DFT results

With DFT (r2SCAN), we obtain for AgKC₂ (space group P4/mmm, no. 123) a V/N of 23.9 Å3/atom.
With MACE-MPA-0 (machine-learned potential), we obtain for AgLiB₂O₄ (space group I-4, no. 82) an E_f of -1.93 eV atom⁻¹.
With r²SCAN+D3(BJ), we obtain for magnesium orthosilicate (space group Cmc2₁, no. 36) (at 5 GPa) a static dielectric constant of 13.0. In the lab, Mg2SiO4 (forsterite, orthorhombic, Pnma) at ambient pressure shows a static permittivity of 6.2.
With DFT-LDA, we obtain for AgYSe₂ (space group C2/m, no. 12) (-1% biaxial strain in the (010) plane) a calculated E_g (direct) of 1.555 eV.
With hybrid DFT (HSE06), we obtain for Al₄In₂P₃As₃ (space group P3m1, no. 156) a calculated electronic band gap of 1.38 eV.
With PBEsol+SOC, we obtain for CuPd₂Fe (space group P4/mmm, no. 123) (+0.75% uniaxial strain along [001]) a magnetization M of 0.88 μB/atom.
Calculations on SnTiO₄ (space group I4₁/amd, no. 141) (on the lattice of HfSnO4) with hybrid DFT (HSE06) yield a calculated E_g (direct) of 3.855 eV.
With DFT (r2SCAN), we obtain for GaAl₃Co₄Ge₄ (space group I4mm, no. 107) (remark: without LO-TO splitting) a highest-frequency Γ mode without LO–TO splitting of 368 cm^-1.
Calculations on SnRbH₂ (space group C2, no. 5) with hybrid DFT (HSE06) yield an E_f of -0.10 eV atom⁻¹.
Calculations on Zr₂YN₃ (space group I4/mmm, no. 139) (+1% biaxial strain in the (001) plane) with hybrid DFT (HSE06) yield a calculated electronic band gap of 0.00 eV.
Calculations on CsCl-type TlLa (space group Pm-3m, no. 221) with DFT (r2SCAN) yield a calculated electronic band gap of 0.00 eV.
With PET-OMAD-S (machine-learned potential), we obtain for ordered Si₀.₅Sn₀.₅ (space group P-6m2, no. 187) (+2% biaxial strain in the (0001) plane) a V/N of 27.6 Å3/atom.